Computed values

monoclinic WMgYLiN4 (Pc, monoclinic) by GGA-PBEsol => G 39 GPa, elastic modulus 103 GPa
monoclinic TaTi2Sc7N10 (C2/m, monoclinic), (102) slab by r2SCAN meta-GGA => WF 2.24 eV